Q: What does PET-MAD-S 1.6 (machine-learned potential) give for InPtCa₂ (space group P4/mmm, #123) (remark: without LO-TO splitting)?
A: The highest zone-center phonon frequency is 230 cm⁻¹.

Q: What does HSE06 hybrid DFT give for IrLaSr (space group P3m1, #156) (remark: without LO-TO splitting)?
A: The highest zone-center phonon frequency is 143 cm⁻¹.

Q: What does r2SCAN meta-GGA give for Al3NPAs (space group Imm2) (at 10 GPa) (remark: without LO-TO splitting)?
A: The highest zone-center phonon frequency is 586 cm⁻¹.

Q: What does DFT (PBEsol) give for Sc₂CH₂ (space group P-3m1, #164) (remark: without LO-TO splitting)?
A: The highest zone-center phonon frequency is 1145 cm⁻¹.